Computed values

Compound, Symmetry, Case, Method, Result
BaSn2Te3, #164, -, BLYP, computed smallest direct gap 0.962 eV
Hf3ZrO8, #115, -2.25% biaxial strain parallel to (100), DFT (PBEsol), lowest optical phonon at the zone centre (negative if imaginary) 20.91 cm⁻¹
InGaAl3P5, #44, -, HSE06 hybrid DFT, computed band gap 2.2 eV
PbCdBr2I2, #12, -, DD-PBE0, computed smallest direct gap 4.032 eV
TiAg2Ga, #194, -, HSE06 hybrid DFT, volume 17 Å³/atom
CsScS2, #164, -, OFR2, electron effective mass 0.56 m_e
Si2SnGe, #9, -, DFT (PBEsol), computed band gap 0.4 eV
Hg5SSeTe3, #160, -2% strain applied along the [0001] axis, SOGGA, lowest optical phonon at the zone centre (negative if imaginary) 13.29 cm⁻¹
Hf3MoC4, Cmmm, -, MACE-MPA-0 (machine-learned potential), shear modulus (Hill average) 206.9 GPa; Young's modulus (Hill average) 506.4 GPa; Poisson's ratio (Hill average) 0.224; longitudinal speed of sound in a polycrystal 7.001 km/s; transverse speed of sound in a polycrystal 4.177 km/s; elastic Debye temperature 603.0 K
scheelite LuNbO4, -, -0.5% biaxial strain parallel to (001), r2SCAN meta-GGA, volume 12 Å³/atom
SbN9, #148, at 8 GPa, r2SCAN+D3(BJ), lowest optical phonon at the zone centre (negative if imaginary) 81.38 cm⁻¹
full-Heusler TiFe2Ge, -, lattice fixed to that of TiFe2Si, r2SCAN meta-GGA, lowest optical phonon at the zone centre (negative if imaginary) 270.4 cm⁻¹
Ba2Zn2SiIn, P-6m2, -, MACE-MPA-0 (machine-learned potential), formation energy -0.3 eV/atom
Hf2Al, #194, -, HSE06 hybrid DFT, density of states within about 0.2 eV of the Fermi level 0.633 states/eV per atom
SrMgCu2Zn2, #164, -, OFR2, formation energy -0.2 eV/atom
AgCu2PS4, #31, +1.6% strain applied along the [010] axis, PET-MAD-S 1.6+D3(BJ) (machine-learned potential), volume 18 Å³/atom